Simulation summary

aluminum nitride (AlN), complex of substitutional boron on the aluminum site and substitutional magnesium on the aluminum site, charge +1, spin 1, about Cs symmetry, nucleus: B with 3 N at 1.48 to 1.53 Å, part of the defect, 2.76 Å from the atom with the most spin / r²SCAN on HSE06 geometries (remark: in a test radical the isotropic part was over 25% off the all-electron value) / isotropic ¹¹B hyperfine coupling constant: -0.06 MHz / A_dip(¹¹B) (A∥ = A_iso + 2A_dip): 0.23 MHz
Co_Ru at the Σ7 (321)[-111] STGB in CsCl-type RuAl, solute coverage 3.0 atoms/nm² / r²SCAN + Landauer transport (remark: this method missed its lab check on pure metals' clean boundaries; the functionals differ widely on the added resistance; what a magnetic solute adds depends strongly on the functional; the functionals differ on the solute's moment; may not be converged) / ΔγGB (specific resistance change from the clean GB): -0.090 fΩ m² / RA product: 1.03 fΩ m² / mean electron reflectivity: 58.4 % / G/A (Landauer): 0.5689 ×10¹⁵ S/m²
In-Ga-Zn oxide (amorphous, 3:2:1 metal atomic ratio), In atom (bonded to 6 O; 3.16 Å from the defect) at an O vacancy (charge 0; the missing O was bonded to 1 Ga and 3 Zn; nearest metals Zn at 1.6 Å, Ga at 1.7 Å, Zn at 2.3 Å, Zn at 2.5 Å and In at 3.2 Å) / r2SCAN (remark: not checked against measurements; a learned potential made the glass; with the core hole its sign may differ) / initial-state In 1s core-level binding energy shift relative to the In average in the defect-free film: 0.00 eV / In 1s binding energy shift without final-state effects, relative to the same atom in the absence of the defect: -0.02 eV
TiO2 (P42/mnm), cleavage on the (001) plane, rutile-type structure, cut between atomic planes 1.48 Å apart, with Ti and O outermost on both sides / r2SCAN / unrelaxed E_sep (opening δ = 0.15 Å): 0.202 J m-2 / unrelaxed E_sep (opening δ = 0.3 Å): 0.673 J m-2 / unrelaxed E_sep (opening δ = 0.45 Å): 1.255 J m-2 / unrelaxed E_sep (opening δ = 0.49 Å): 1.417 J m-2 / unrelaxed E_sep (opening δ = 0.6 Å): 1.859 J m-2 / unrelaxed E_sep (opening δ = 0.8 Å): 2.609 J m-2
amorphous oxide of Ga and Zn in the atomic ratio 5:1, O atom (bonded to 2 Ga and 1 Zn; 3.22 Å from the defect) at interstitial H (charge +1; as a hydroxyl; nearest metals Ga at 2.3 Å, Ga at 2.8 Å, Ga at 2.9 Å, Zn at 2.9 Å and Ga at 3.1 Å) / r2SCAN (remark: not checked against measurements; a learned potential made the glass; without the cell's charged background, about 0.2 eV higher per unit of positive charge; with the core hole its sign may differ) / initial-state O 1s core-level binding energy shift relative to the O average in the defect-free film: -0.34 eV / O 1s binding energy shift without final-state effects, relative to the same atom in the absence of the defect: -0.33 eV
gallium nitride (GaN), complex of substitutional arsenic on the nitrogen site and substitutional iron on the gallium site, charge +2, spin 5/2, about Cs symmetry, nucleus: As with 1 Fe at 2.32 Å and 3 Ga at 2.35 to 2.42 Å, part of the defect, 2.32 Å from the atom with the most spin / PBEsol on HSE06 geometries (remark: a state with opposed spins is lower; not HSE06's ground state; not a gapped ground state in this method; the isotropic part lacks core polarization; in a test radical the isotropic part was over 25% off the all-electron value) / A_iso(⁷⁵As): -1.86 MHz / axial hyperfine interaction parameter b for ⁷⁵As (where A∥ = a + 2b): 24.0 MHz
SiCl3CH3 adsorbed on the (110) facet of tetragonal-phase MoSi2 terminated by molybdenum and silicon / optB88-vdW//rev-vdW-DF2 (remark: the same calculation in rev-vdW-DF2 missed its lab check on binding energies) / ΔG_ads (harmonic approximation, 200 °C, 10 Pa): -0.46 eV / ΔG_ads (harmonic approximation, 300 °C, 10 Pa): -0.20 eV / ΔG_ads (harmonic approximation, 400 °C, 10 Pa): 0.05 eV
the reaction CH3C(O)CHC(CH2)O* → CH3CCHC(CH2)O* + O* on Al-terminated Ni2Al3(10-11) / rev-vdW-DF2 (remark: this method missed its lab check) / forward activation barrier from the adsorbed reactant: 0.50 eV
reactant complex of the gas-phase abstraction MoH2(EtCp)2 + CH3 → MoH(EtCp)2 + CH4, multiplicity = 2 / ωB97M-V//ωB97X-D3(BJ) (remark: not checked against measurements) / H_rel (298 K, separated reactants as zero): -1.5 kJ mol⁻¹
monoclinic HfO2, complex of substitutional tin on the hafnium site and substitutional yttrium on the hafnium site, charge +1, spin 1, about C1 symmetry, nucleus: Y with 7 O at 2.20 to 2.38 Å, part of the defect, 2.25 Å from the atom with the most spin / r²SCAN on HSE06 geometries / N↑ − N↓ in the atom's Voronoi cell: 0.003 electrons
rocksalt-structured AlN with 8.33% of its cation sites taken by Sr and 8.33% by Hf, fully relaxed, single Al40Sr4Hf4N48 SQS / LDA (remark: not checked against measurements) / cell parameter a: 4.197 Å
reaction TiCpCl3* → Ti(cyclo[CCHCHCHCH])Cl3* + H* on Al-terminated γ-TiAl(110) precovered with 17.5 Al per nm², 1.37 nm² of surface per periodic cell / harmonic transition-state theory on r²SCAN+rVV10//rev-vdW-DF2 (remark: the same calculation in rev-vdW-DF2 missed its lab check on clean surfaces' barriers; the barrier may be too low, as DFT didn't follow the whole path; the saddle is mainly another motion than the bond's breaking; the slab's lower magnetic state isn't used; may be too fast, as any rise to the separated fragments isn't counted) / log10 of the fraction of gas-phase collisions with the surface that lead to reaction at 300 °C: -5.3
Ga atom inserted into amorphous NbN, relaxation started from the biggest holes in the network, averaged over sites / r2SCAN (remark: not checked against measurements; a learned potential made the glass; an estimate, as the glass settled further at some sites) / formation energy in the Ga-rich limit (bulk Ga reference): 0.97 eV
gaseous HfCl(NH3), name: amminechlorohafnium / G0W0@ωB97X-D3(BJ)//ωB97X-D3(BJ) (remark: not checked against measurements) / binding energy of occupied level 1 counted down from the HOMO, degenerate levels counted once: 5.6 eV / binding energy of occupied level 2 counted down from the HOMO, degenerate levels counted once: 5.9 eV / binding energy of occupied level 3 counted down from the HOMO, degenerate levels counted once: 6.6 eV / binding energy of occupied level 4 counted down from the HOMO, degenerate levels counted once: 10.9 eV / binding energy of occupied level 5 counted down from the HOMO, degenerate levels counted once: 11.7 eV / binding energy of occupied level 6 counted down from the HOMO, degenerate levels counted once: 14.7 eV
Ge substituting for Al at the Σ3 (111)[1-10] symmetric tilt grain boundary in NiAl with the CsCl structure, replacing Al at the most compressed boundary site, coverage of one solute atom per 0.57 nm² / r2SCAN (remark: not checked against measurements) / energy change on moving the solute from a substitutional site in bulk NiAl to the segregation site: -0.17 eV
tungsten oxide (WO3) (P2_1/c, No. 14), iron interstitial / HSE06 (remark: a lower state may be missing; a further charge may be stable; a charge may not be stable; this method missed its lab check) / q_max (stable charge states): 6 e / lowest thermodynamically stable charge state: 0.00 e
reaction Zr(CH3)2Cp2(g) + 2 SiH3CH3(g) → ZrSi2(s) + CpH(g) + 9/2 C2H4(g) + 2 H2(g) / r²SCAN+rVV10//rev-vdW-DF2 (remark: this method missed its lab check, putting depositions too far uphill) / ΔE_elec of reaction: 3.46 eV / reaction free energy ΔG(T = 200 °C, pi = 1 bar for each gas): 0.49 eV / reaction free energy ΔG(T = 300 °C, pi = 1 bar for each gas): -0.11 eV / reaction free energy ΔG(T = 400 °C, pi = 1 bar for each gas): -0.70 eV
Mo (Im-3m, No. 229), Si-F pair (Si on Mo's site and F off-centre on a vacant Mo site), 108 atoms in the defect-free supercell / PBEsol on rescaled r²SCAN geometries (remark: not checked against measurements; may include binding to the vacancy beside F; only an order of magnitude, with no vibrational entropy) / log10 of the equilibrium association constant K = [XY]/([X][Y]) in dilute solution at 100 °C (pair and free-solute concentrations per host atom): 5.0 / log10 of the equilibrium association constant K = [XY]/([X][Y]) in dilute solution at 400 °C (pair and free-solute concentrations per host atom): 3.1
InGaZnO4 in the amorphous phase, Ga atom (bonded to 4 O; to 5 O without the defect; 2.15 Å from the defect) at an O vacancy with one H 2.3 Å away (charge -1; as H on metal; the missing O was bonded to 3 In and 1 Ga; the metals nearest to the vacant site are In at 1.9 Å, In at 1.9 Å, Ga at 2.1 Å, In at 2.6 Å and Ga at 3.6 Å) / r2SCAN (remark: such values missed their lab check; a learned potential made the glass; it may ionize in a larger cell; metals trap two of the electrons, and in HSE06 such forms are almost never as stable as charge +1) / nuclear quadrupole coupling constant C_Q of ⁷¹Ga: 20.6 MHz / asymmetry parameter of the nuclear quadrupole interaction: 0.68
bare Au(111), ordered monolayer of the phosphonic acid C18H39O3P (R-PO(OH)2 → RPO3* + H2, R = octadecyl), 3.43 molecules per nm², 1 per cell / optB88-vdW on rev-vdW-DF2 geometries (remark: not checked against measurements; noisy by about 0.05 eV; without the herringbone reconstruction) / work function of the surface without the monolayer: 5.49 eV
initially pristine α-MoO3(010) with HBr adsorbed at 5.4 nm⁻², simulation cell with a 1.29 nm² cross-section parallel to the surface / r²SCAN+rVV10 (remark: a rebuilt layer, which a real surface needn't reach; the slab may be too thin) / mean Bader charge of added H bonded to 1 O: 0.66 e / average H–O distance for added H with 1 bonded O neighbours: 1.004 Å
TiSi2 (Cmcm), Cl trapped at a vacancy of Si, the lowest of the inequivalent Si sites, Cl next to 4 Ti and 8 Si / r2SCAN (remark: not checked against measurements; includes the vacancy's move to another kind of site) / binding energy of interstitial chlorine to the vacancy excluding ZPE (positive for attraction): 4.42 eV / interstitial Cl–vacancy binding energy including zero-point energy (positive = attractive): 4.46 eV
OH/H-terminated Ge(100)-(2×1) (one of each per dimer, all OH on the same side of the dimer row), surface Ge atom (bonded to H and 2 Ge, and to F of the adsorbate; 1.5 Å below the adsorbate-free surface's top heavy atom) beside reacted XeF2 (split into Xe (with no bond to the surface) and 2 × F (on Ge)), adsorbate coverage of 0.78 per nm² / HSE06 ΔSCF on r²SCAN+rVV10 geometries (remark: its lab check passed, but had no case like this; a 3p hole stands in for the 3d one; other products may be lower) / Ge 3d5/2 core-level binding energy (CLBE, from the surface's pre-adsorption vacuum level, aligned to one measured peak): 34.85 eV / germanium 3d5/2 core-electron binding energy shift (ΔCEBE) from the same level in the substrate: 0.89 eV
amorphous oxide of In and Ga in the atomic ratio 1:5, O atom (bonded to 3 Ga at 1.84 to 1.88 Å) (the higher in coupling of 2 such), pristine, quenched model 6 / r2SCAN (remark: such values missed their lab check; a learned potential made the glass) / nuclear quadrupole coupling constant C_Q of ¹⁷O: 6.17 MHz / asymmetry parameter of the nuclear quadrupole interaction: 0.45
reaction Ru(MeCp)2* → Ru(cyclo[C(CH2)CHCHCHCH])(MeCp)* + H* on Ru(0001) precovered with 7.5 NH per nm², 1.59 nm² of surface per periodic cell / harmonic transition-state theory on rev-vdW-DF2 (remark: this method missed its lab check on clean surfaces' barriers; the layer has a lower arrangement that the search missed; may be too fast, as any rise to the separated fragments isn't counted) / log10 of the forward rate constant in s⁻¹ at 200 °C: 4.3 / log10 of the forward rate constant in s⁻¹ at 300 °C: 5.8 / log10 of the forward rate constant in s⁻¹ at 400 °C: 6.8
amorphous oxide of In and Zn in the atomic ratio 2:1, O atom (bonded to 3 In; 3.87 Å from the defect) at interstitial H (charge -1; as H on metal; nearest metals In at 1.8 Å, In at 1.9 Å, In at 3.0 Å, In at 3.4 Å and Zn at 3.7 Å) / r2SCAN (remark: not checked against measurements; a learned potential made the glass; usually not the lowest form at this charge; includes a lasting rearrangement of the glass; without the cell's charged background, about 0.2 eV higher per unit of positive charge; with the core hole its sign may differ) / initial-state O 1s core-level binding energy shift relative to the O average in the defect-free film: -0.68 eV / O 1s binding energy shift without final-state effects, relative to the same atom in the absence of the defect: 0.15 eV
reaction Zr(CH3O)(MeCp)(CH3)* → Zr(CH3O)(CH3)* + (MeCp)* on Al-terminated D023-ZrAl3(110) / optB88-vdW//rev-vdW-DF2 (remark: this method puts whole depositions too far uphill) / energy of reaction with all species adsorbed separately: 0.86 eV
amorphous oxide of In and Zn in the atomic ratio 1:5, O atom (neighbours Zn at 2.08 Å (which has 4 O), In at 2.08 Å (5 O), In at 2.15 Å (4 O), In at 2.25 Å (5 O); 3.57 Å from the defect) at an O vacancy holding one H (charge 0; as H on metal; the missing O was bonded to 1 In and 3 Zn; nearest metals Zn at 1.9 Å, Zn at 2.2 Å, Zn at 2.2 Å, In at 2.7 Å and Zn at 3.1 Å) / r2SCAN (remark: not checked against measurements; a learned potential made the glass; it may ionize in a larger cell; this form is never the stable one in HSE06) / ¹⁷O isotropic hyperfine coupling constant: -57.4 MHz / ¹⁷O hyperfine coupling Axx (smallest-magnitude principal value): -46.0 MHz / oxygen-17 principal hyperfine parameter A of intermediate magnitude: -46.2 MHz / principal ¹⁷O hyperfine coupling constant of largest magnitude: -80.1 MHz
As dangling bond (backed by two Ga and one Al) with S in place of the As near the interface of Al2O3 on As-terminated GaAs(001), GaAs side of interface 2 with Al2O3 (lower GaAs(001) face, As-terminated), distance 1.0 Å / HISS (remark: one site in one model; a metastable level in HSE06; the carrier is trapped on other atoms nearby; the same calculation in HSE06 missed its lab check) / trap energy ET − EV for the +1/0 transition, with respect to the GaAs valence band: 0.33 eV
a shorted capacitor of tetragonal (P4mm) BaTiO3 (001) between VN(001) electrodes, 16 cation planes thick, ending in TiO2 below and BaO above, rock-salt VN strained to fit the film, abrupt single-domain model / LDA on r²SCAN+rVV10 geometries (remark: not checked against measurements) / energy asymmetry between the polar states, E(Pup) − E(P_down): 0.21 J m-2
clean Pd(111) surface, surface Pd atom (bonded to 9 Pd, and to N and 3 Si of the adsorbate; 0.1 Å below the adsorbate-free surface's top heavy atom) beside reacted trisilylamine (split into H6NSi3 (on Pd) and 3 × H (on Pd)), adsorbate coverage of 0.95 per nm² / RPBE ΔSCF on r²SCAN+rVV10 geometries (remark: its lab check passed, but had no case like this; other products may be lower) / Pd 3d5/2 binding energy (referenced to the Fermi level, calibrated to one measured line): 335.48 eV / palladium 3d5/2 core-electron binding energy shift (ΔCEBE) from the same level in the substrate: 0.40 eV
Ca/Nb co-substituted ZrO2 (monoclinic, P21/c) with cation fractions of 6.25% and 12.5%, respectively, fully relaxed, single Zr26Nb4Ca2O64 SQS / r²SCAN+rVV10 (remark: not checked against measurements) / mean high-frequency relative permittivity: 4.99